compound	symmetry	theory	remark	formation energy per atom [eV per atom]
Ca$_{2}$PdPtGe$_{6}$	Amm2	HSE	-	-0.6
CoPtGe	F-43m	DFT-LDA	-	-0.1
Sc$_{2}$RuCo	P4/mmm	r²SCAN+rVV10	doubtful: it includes the strain energy of another functional's geometry	-0.4
LaTaAs	P4/nmm	r²SCAN	-	-0.8
NaRbTe	F-43m	r²SCAN	-	-1.1
Mg2BN2Br	C2/c	PBEsol+SOC	-	-1.1
NbMo	Fd-3m	PET-OMAD-S (machine-learned potential)	-	-0.1
Hf2MoPd	P4/mmm	r²SCAN+SOC	-	-0.5
NbPd$_{4}$	I4/m	DFT-LDA	-	-0.4
ordered AlAs$_{0.5}$Sb$_{0.5}$	R3m	GGA-PBEsol	-	-0.2
ZrNiGe	P-62m	LAK	doubtful: it includes the strain energy of another functional's geometry	-0.7
Rb$_{2}$MnCl$_{5}$Br	I4mm	GGA-PBEsol	-	-1.5